Relaxed structures from a DFT study of interstitial B at the Si core of the 90° Shockley partial in SiC (F-43m)

They can include metastable forms and reference structures, such as a clean host or a free molecule. Learned potentials proposed many of the starting structures, and made any amorphous part.

The defect in the dipole's cell (BC288Si288, net moment 1 μB), relaxed in r2SCAN:
577
Lattice="15.0888 -15.1411 0.0158 16.9147 15.1411 -0.0209 0 0 12.3218" pbc="T T T"
C 15.703 -12.927 0.014
Si 17.452 -12.284 0.019
C 12.053 -10.416 0.013
C 17.392 -10.396 0.011
Si 13.835 -9.779 0.012
C 8.442 -7.882 0.019
C 13.823 -7.884 0.007
Si 15.607 -7.254 0.005
C 20.927 -5.379 0.003
Si 22.7 -4.786 0.019
Si 6.604 -4.698 0.009
C 22.753 -2.9 0.021
C 27.844 -2.919 0.007
C 6.538 -2.806 0.004
Si 2.873 -2.196 0.019
Si 8.379 -2.164 0.031
C 2.6 -0.308 0.036
Si 0.8 0.32 0.006
C 27.266 2.157 0.007
C 5.856 2.268 0.007
Si 29.041 2.829 -0.003
C 12.85 4.743 -0.003
C 18.151 4.733 -0.003
C 23.548 4.683 0.029
Si 25.351 5.331 0.006
Si 14.619 5.366 -0.004
Si 19.948 5.355 0.003
C 9.338 7.238 -0.005
C 14.63 7.247 0.002
C 19.965 7.253 0.002
Si 11.103 7.849 0.016
Si 16.397 7.883 -0.002
Si 21.756 7.888 0.009
C 11.08 9.712 0.045
C 16.361 9.771 -0.004
C 21.732 9.79 0.001
Si 12.826 10.353 0.004
Si 18.126 10.407 -0.005
C 18.028 12.297 -0.011
Si 14.469 12.906 -0.016
Si 5.97 0.382 0.093
Si 23.543 2.757 0.064
Si 24.523 -2.324 0.168
C 7.62 -0.37 0.401
C 25.056 -0.501 0.605
C 26.589 -0.495 1.317
C 13.049 -12.937 1.55
C 20.024 -10.36 1.539
C 11.13 -7.888 1.549
C 16.49 -7.884 1.545
C 21.773 -7.878 1.537
Si 12.929 -7.255 1.548
Si 23.545 -7.293 1.547
Si 18.26 -7.249 1.544
C 12.967 -5.353 1.543
C 18.292 -5.368 1.54
Si 20.067 -4.751 1.542
Si 9.372 -4.682 1.531
Si 14.773 -4.73 1.541
C 20.151 -2.868 1.534
C 9.429 -2.772 1.507
C 14.881 -2.839 1.537
Si 21.925 -2.271 1.55
Si 11.323 -2.16 1.518
Si 16.698 -2.205 1.531
C 22.173 -0.381 1.486
C 11.668 -0.286 1.527
C 16.939 -0.319 1.515
Si 13.459 0.329 1.525
Si 18.763 0.311 1.491
Si 30.169 0.31 1.515
C 3.244 2.233 1.547
C 13.63 2.216 1.528
C 18.96 2.2 1.522
C 8.427 2.367 1.528
Si 15.415 2.846 1.529
Si 20.794 2.805 1.53
Si 4.965 2.914 1.535
Si 10.2 2.925 1.526
C 15.489 4.733 1.536
C 20.845 4.71 1.541
C 26.243 4.666 1.541
C 10.216 4.78 1.533
Si 6.691 5.407 1.511
Si 11.984 5.373 1.539
Si 17.27 5.366 1.536
C 17.287 7.257 1.539
Si 13.745 7.869 1.544
Si 19.069 7.89 1.54
C 13.712 9.746 1.547
C 19.038 9.785 1.538
Si 15.461 10.393 1.536
Si 20.819 10.431 1.538
C 15.368 12.278 1.525
Si 17.106 12.929 1.527
C 16.881 14.821 1.525
Si 14.81 -12.296 1.555
C 14.736 -10.407 1.552
Si 11.131 -9.805 1.554
Si 16.503 -9.771 1.551
Si 7.543 -7.233 1.562
C 23.542 -5.445 1.556
C 7.549 -5.301 1.552
Si 25.291 -4.839 1.622
C 3.821 -2.816 1.562
Si 26.965 -2.33 1.554
Si 5.605 -2.127 1.571
Si 3.422 0.343 1.59
Si 8.485 0.553 1.613
Si 26.268 2.727 1.553
Si 22.653 5.329 1.568
C 11.986 7.237 1.552
C 22.666 7.251 1.551
C 25.263 -2.996 1.713
C 5.211 -0.25 1.652
C 24.383 2.108 1.656
Si 23.921 0.233 1.867
C 19.549 -0.334 3.048
C 29.276 -0.337 3.015
Si 21.342 0.27 3.014
Si 27.4 0.264 2.965
C 15.706 -12.926 3.098
Si 17.453 -12.282 3.103
C 12.05 -10.424 3.091
C 17.39 -10.399 3.094
Si 13.833 -9.783 3.09
Si 19.143 -9.755 3.089
C 8.442 -7.886 3.099
C 13.823 -7.888 3.086
C 19.129 -7.884 3.084
Si 15.607 -7.256 3.085
Si 20.892 -7.269 3.079
Si 10.24 -7.239 3.091
C 15.647 -5.367 3.079
C 20.903 -5.413 3.081
C 10.264 -5.319 3.083
Si 22.669 -4.844 3.088
Si 12.084 -4.707 3.083
Si 17.432 -4.735 3.079
Si 6.652 -4.636 3.096
C 22.677 -3.018 3.086
C 27.847 -2.904 3.102
C 12.169 -2.805 3.084
C 17.538 -2.848 3.072
C 6.646 -2.658 3.099
Si 2.861 -2.197 3.095
Si 14.025 -2.194 3.077
Si 19.327 -2.222 3.071
Si 8.603 -2.122 3.058
C 2.589 -0.307 3.115
C 9.17 -0.292 3.066
C 14.279 -0.309 3.076
Si 0.803 0.322 3.087
Si 16.097 0.323 3.064
Si 10.905 0.356 3.097
C 11.018 2.24 3.065
C 16.281 2.211 3.066
C 21.658 2.157 3.093
C 27.241 2.163 3.066
C 5.812 2.364 3.085
Si 18.084 2.841 3.065
Si 29.03 2.818 3.064
Si 12.793 2.856 3.072
Si 7.552 2.996 3.06
C 12.845 4.735 3.079
C 18.157 4.735 3.074
C 23.545 4.681 3.129
C 7.569 4.832 3.059
Si 25.351 5.327 3.088
Si 9.342 5.402 3.071
Si 14.617 5.362 3.078
Si 19.955 5.358 3.08
C 14.628 7.243 3.082
C 9.338 7.254 3.078
C 19.976 7.265 3.08
Si 11.107 7.846 3.098
Si 16.395 7.882 3.079
Si 21.771 7.906 3.086
C 11.09 9.699 3.127
C 16.358 9.769 3.077
C 21.762 9.831 3.079
Si 12.826 10.357 3.093
Si 18.122 10.405 3.075
C 18.021 12.293 3.069
Si 14.464 12.915 3.058
Si 5.993 0.509 3.198
Si 23.532 2.757 3.184
Si 24.358 -2.348 3.265
C 23.846 -0.513 3.729
Si 8.109 0.516 4.322
C 22.306 -0.501 4.4
C 26.733 -0.381 4.55
C 13.034 -12.94 4.628
Si 14.803 -12.3 4.635
C 14.732 -10.41 4.633
C 20.024 -10.357 4.639
Si 11.15 -9.785 4.633
Si 16.5 -9.773 4.633
C 11.143 -7.88 4.627
C 16.487 -7.887 4.627
C 21.773 -7.866 4.624
Si 12.936 -7.251 4.625
Si 18.257 -7.253 4.624
Si 23.545 -7.28 4.635
Si 7.544 -7.232 4.639
C 12.975 -5.355 4.618
C 18.287 -5.374 4.621
C 23.544 -5.426 4.641
C 7.551 -5.3 4.636
Si 20.06 -4.763 4.619
Si 9.371 -4.672 4.633
Si 14.778 -4.731 4.618
C 20.137 -2.89 4.615
C 3.807 -2.826 4.629
C 14.89 -2.841 4.611
C 9.413 -2.745 4.64
Si 21.907 -2.327 4.607
Si 26.96 -2.273 4.632
Si 11.314 -2.155 4.645
Si 16.701 -2.204 4.611
Si 5.576 -2.141 4.636
C 16.939 -0.318 4.602
Si 13.464 0.336 4.634
Si 18.743 0.316 4.592
Si 30.146 0.308 4.579
C 3.246 2.232 4.632
C 13.646 2.221 4.611
C 18.948 2.206 4.609
C 8.427 2.333 4.569
Si 15.428 2.848 4.609
Si 20.775 2.82 4.617
Si 26.338 2.806 4.639
Si 4.967 2.915 4.636
Si 10.194 2.909 4.6
C 15.495 4.736 4.616
C 20.839 4.721 4.625
C 26.279 4.71 4.624
C 10.212 4.772 4.606
Si 22.647 5.341 4.649
Si 6.688 5.42 4.605
Si 11.984 5.372 4.622
Si 17.276 5.366 4.615
C 11.986 7.236 4.635
C 17.29 7.257 4.618
C 22.664 7.26 4.631
Si 13.747 7.867 4.624
Si 19.07 7.888 4.62
C 13.715 9.741 4.626
C 19.037 9.782 4.615
Si 15.461 10.396 4.616
Si 20.815 10.425 4.617
C 15.367 12.285 4.604
Si 17.107 12.931 4.607
C 16.877 14.823 4.598
Si 25.301 -4.826 4.681
C 25.278 -2.974 4.738
C 5.171 -0.272 4.694
C 11.636 -0.273 4.674
Si 3.414 0.338 4.656
C 24.556 2.141 4.741
Si 24.988 0.259 4.953
C 7.801 -0.292 5.977
Si 21.515 0.261 6.043
Si 19.339 -2.218 6.147
Si 8.323 -2.148 6.106
C 14.324 -0.316 6.146
C 19.637 -0.336 6.093
C 29.357 -0.34 6.133
Si 16.11 0.323 6.14
Si 27.564 0.263 6.085
C 21.69 2.159 6.134
C 11.084 2.355 6.142
Si 18.084 2.845 6.15
Si 7.58 2.951 6.116
C 7.572 4.803 6.132
Si 9.341 5.393 6.146
C 18.031 12.3 6.15
Si 14.469 12.907 6.146
C 15.706 -12.927 6.178
Si 17.454 -12.284 6.183
C 12.053 -10.418 6.175
C 17.391 -10.397 6.175
Si 13.835 -9.78 6.174
Si 19.142 -9.741 6.171
C 8.444 -7.882 6.179
C 13.824 -7.885 6.168
C 19.134 -7.867 6.166
Si 15.608 -7.254 6.167
Si 10.244 -7.246 6.168
Si 20.901 -7.244 6.163
C 15.647 -5.364 6.161
C 20.925 -5.374 6.165
C 10.278 -5.336 6.156
Si 22.699 -4.783 6.18
Si 6.601 -4.695 6.176
Si 12.096 -4.72 6.159
Si 17.433 -4.732 6.16
C 22.753 -2.898 6.181
C 27.845 -2.917 6.169
C 6.525 -2.804 6.173
C 12.207 -2.829 6.151
C 17.542 -2.843 6.153
Si 2.875 -2.194 6.179
Si 14.045 -2.198 6.153
C 2.622 -0.306 6.208
Si 0.81 0.322 6.174
Si 6.039 0.366 6.204
C 16.285 2.213 6.15
C 27.266 2.157 6.169
C 5.87 2.262 6.159
Si 23.543 2.757 6.225
Si 29.041 2.828 6.159
Si 12.835 2.903 6.15
C 18.155 4.735 6.158
C 23.549 4.683 6.19
C 12.871 4.768 6.16
Si 25.351 5.331 6.167
Si 14.633 5.38 6.158
Si 19.951 5.357 6.164
C 9.338 7.246 6.155
C 14.637 7.257 6.164
C 19.967 7.255 6.163
Si 11.104 7.854 6.177
Si 16.402 7.89 6.159
Si 21.756 7.889 6.169
C 11.081 9.716 6.206
C 16.364 9.776 6.157
C 21.731 9.791 6.16
Si 12.827 10.355 6.165
Si 18.128 10.411 6.155
Si 24.523 -2.323 6.329
Si 10.947 0.506 6.252
C 25.055 -0.5 6.767
Si 8.844 0.517 7.261
C 26.588 -0.494 7.479
C 9.418 -2.743 7.61
C 22.172 -0.38 7.647
C 8.456 2.325 7.62
C 13.051 -12.936 7.712
Si 14.812 -12.296 7.718
C 14.736 -10.407 7.714
C 20.029 -10.368 7.7
Si 11.131 -9.806 7.716
Si 16.503 -9.771 7.714
C 11.132 -7.891 7.71
C 16.49 -7.884 7.708
C 21.771 -7.871 7.697
Si 12.931 -7.257 7.709
Si 23.544 -7.289 7.708
Si 7.546 -7.231 7.722
Si 18.26 -7.248 7.706
C 12.971 -5.358 7.704
C 18.292 -5.367 7.702
C 23.541 -5.442 7.717
C 7.552 -5.298 7.71
Si 9.372 -4.667 7.672
Si 14.775 -4.731 7.702
Si 20.066 -4.749 7.705
C 20.15 -2.866 7.697
C 3.826 -2.811 7.722
C 14.888 -2.84 7.697
Si 21.925 -2.27 7.711
Si 26.965 -2.329 7.716
Si 11.348 -2.153 7.671
Si 16.703 -2.203 7.692
Si 5.612 -2.144 7.738
C 11.788 -0.297 7.7
C 16.954 -0.317 7.674
Si 3.486 0.344 7.744
Si 13.527 0.329 7.694
Si 18.77 0.313 7.652
Si 30.173 0.311 7.677
C 3.259 2.229 7.706
C 13.656 2.222 7.69
C 18.964 2.202 7.684
Si 26.267 2.727 7.714
Si 20.796 2.807 7.692
Si 4.982 2.9 7.693
Si 15.432 2.852 7.693
Si 10.208 2.953 7.676
C 15.498 4.739 7.698
C 20.847 4.712 7.702
C 26.243 4.666 7.702
C 10.221 4.8 7.693
Si 22.654 5.33 7.729
Si 6.689 5.417 7.669
Si 11.991 5.384 7.699
Si 17.277 5.37 7.698
C 11.989 7.245 7.713
C 17.292 7.261 7.7
C 22.668 7.254 7.712
Si 13.749 7.874 7.705
Si 19.072 7.893 7.701
C 13.714 9.75 7.708
C 19.042 9.789 7.699
Si 15.463 10.396 7.698
Si 20.822 10.433 7.7
C 15.371 12.281 7.687
Si 17.11 12.931 7.689
C 16.889 14.822 7.688
Si 25.291 -4.837 7.784
C 5.345 -0.255 7.806
C 24.383 2.108 7.817
C 25.263 -2.995 7.874
Si 23.92 0.233 8.029
C 9.153 -0.272 8.92
Si 27.4 0.264 9.126
Si 19.147 -9.759 9.247
C 13.823 -7.888 9.248
C 19.13 -7.886 9.245
Si 15.607 -7.256 9.247
Si 20.893 -7.271 9.242
Si 10.238 -7.234 9.247
C 15.647 -5.366 9.242
C 20.903 -5.414 9.244
C 10.262 -5.309 9.232
Si 12.085 -4.708 9.24
Si 17.432 -4.733 9.241
C 22.676 -3.018 9.247
C 12.176 -2.814 9.236
C 17.537 -2.846 9.236
Si 14.034 -2.192 9.236
Si 19.327 -2.221 9.234
Si 8.612 -2.094 9.177
C 14.329 -0.311 9.242
C 19.55 -0.333 9.213
C 29.275 -0.337 9.175
Si 0.823 0.323 9.241
Si 10.913 0.344 9.196
Si 16.122 0.323 9.23
Si 21.342 0.27 9.177
C 11.021 2.241 9.207
C 16.289 2.212 9.232
C 27.241 2.163 9.227
C 5.832 2.34 9.244
Si 18.089 2.842 9.229
Si 29.03 2.818 9.225
Si 12.795 2.856 9.226
Si 7.571 2.973 9.165
C 12.848 4.737 9.237
C 18.16 4.737 9.236
C 7.574 4.821 9.195
Si 25.352 5.328 9.249
Si 9.342 5.405 9.228
Si 14.62 5.364 9.237
Si 19.957 5.36 9.242
C 14.629 7.245 9.243
C 9.338 7.256 9.24
C 19.977 7.266 9.241
Si 16.397 7.883 9.24
Si 21.772 7.907 9.248
C 16.361 9.771 9.238
C 21.765 9.832 9.24
Si 18.125 10.408 9.237
C 18.028 12.297 9.23
Si 14.464 12.916 9.219
C 15.714 -12.927 9.257
Si 17.462 -12.286 9.263
C 12.049 -10.423 9.253
C 17.393 -10.402 9.254
Si 13.832 -9.783 9.252
C 8.443 -7.885 9.259
Si 22.669 -4.844 9.251
Si 6.657 -4.635 9.257
C 27.848 -2.904 9.263
C 6.652 -2.666 9.253
Si 2.871 -2.198 9.258
C 2.628 -0.307 9.264
C 21.659 2.158 9.255
Si 23.532 2.758 9.346
C 23.545 4.682 9.29
Si 11.107 7.848 9.259
C 11.091 9.7 9.288
Si 12.827 10.358 9.254
Si 24.357 -2.348 9.426
Si 6.061 0.489 9.415
C 23.845 -0.513 9.891
Si 8.271 0.555 10.28
C 22.306 -0.501 10.563
C 26.733 -0.381 10.71
Si 30.149 0.308 10.734
C 8.423 2.375 10.687
Si 10.187 2.909 10.744
C 16.882 14.823 10.748
C 13.035 -12.94 10.787
Si 14.805 -12.301 10.794
C 14.732 -10.41 10.793
C 20.029 -10.363 10.796
Si 11.149 -9.782 10.793
Si 16.501 -9.774 10.792
C 11.14 -7.875 10.787
C 16.487 -7.887 10.788
C 21.777 -7.88 10.783
Si 18.257 -7.253 10.784
Si 23.546 -7.283 10.797
Si 7.544 -7.233 10.799
Si 12.935 -7.249 10.786
C 12.972 -5.352 10.78
C 18.287 -5.375 10.782
C 23.544 -5.429 10.803
C 7.551 -5.306 10.794
Si 20.06 -4.764 10.781
Si 25.301 -4.827 10.842
Si 9.363 -4.667 10.78
Si 14.775 -4.73 10.781
C 20.136 -2.891 10.778
C 3.815 -2.827 10.793
C 14.886 -2.84 10.776
C 9.405 -2.737 10.777
Si 21.907 -2.327 10.769
Si 26.959 -2.273 10.793
Si 11.313 -2.154 10.788
Si 16.7 -2.203 10.775
Si 5.593 -2.148 10.799
C 11.664 -0.283 10.773
C 16.942 -0.318 10.775
Si 3.426 0.335 10.822
Si 13.468 0.331 10.77
Si 18.744 0.316 10.759
C 3.254 2.229 10.793
C 13.634 2.217 10.77
C 18.949 2.206 10.774
Si 15.42 2.846 10.771
Si 20.775 2.82 10.78
Si 26.338 2.807 10.8
Si 4.977 2.91 10.791
C 15.491 4.733 10.777
C 20.839 4.721 10.787
C 26.278 4.711 10.785
C 10.216 4.772 10.763
Si 22.647 5.341 10.81
Si 6.698 5.401 10.757
Si 11.982 5.37 10.779
Si 17.273 5.365 10.777
C 11.987 7.235 10.795
C 17.288 7.256 10.779
C 22.664 7.259 10.793
Si 13.746 7.866 10.785
Si 19.07 7.887 10.781
C 13.716 9.74 10.787
C 19.038 9.782 10.777
Si 15.461 10.395 10.777
Si 20.818 10.425 10.779
C 15.368 12.285 10.765
Si 17.108 12.931 10.767
C 25.278 -2.975 10.899
C 5.191 -0.28 10.87
C 24.556 2.141 10.902
Si 24.988 0.259 11.114
B 8.972 -0.111 11.989
Si 21.515 0.26 12.206
Si 27.565 0.263 12.244
Si 19.144 -9.741 12.328
C 19.135 -7.868 12.325
Si 20.904 -7.252 12.322
Si 10.24 -7.241 12.328
C 15.645 -5.364 12.323
C 10.269 -5.327 12.316
Si 12.088 -4.714 12.32
Si 17.432 -4.733 12.321
C 12.191 -2.822 12.314
C 17.54 -2.845 12.316
Si 14.032 -2.198 12.315
Si 19.338 -2.219 12.309
C 14.291 -0.315 12.311
C 19.637 -0.337 12.258
C 29.358 -0.341 12.29
Si 16.091 0.322 12.306
Si 10.846 0.413 12.309
C 16.274 2.21 12.312
C 21.69 2.159 12.296
C 11.019 2.284 12.3
Si 18.077 2.843 12.311
Si 7.578 2.923 12.268
Si 12.791 2.869 12.309
C 7.576 4.783 12.296
Si 9.343 5.382 12.306
